ZrTlCsTe2Se [P21/c, #14]; r2SCAN; crystallographic density Dx: 5.55 g/cm3; E_coh per atom: 3.72 eV/atom
Mg2AlB4O [R-3m]; r2SCAN; formation energy from the elements: -0.8 eV/atom
argutite (GeO2); a calculation of effective masses (r2SCAN on HSE06's structure, without spin-orbit coupling); conduction-band density of states effective mass: 0.27 m_e; hole density-of-states effective mass: 1.37 m_e; avg. mh*: 1.39 m_e; closest approach in energy of the next band to the lowest conduction band in the vicinity of the CBM: 4.04 eV; electron effective mass in the lightest direction: 0.24 m_e; maximum directional electron effective mass: 0.30 m_e
LiI [P4/nmm, #129]; r2SCAN+D4; formation energy from the elements: -1.4 eV/atom [observed: LiI (cubic, Fm-3m): formation enthalpy -271 kJ/mol]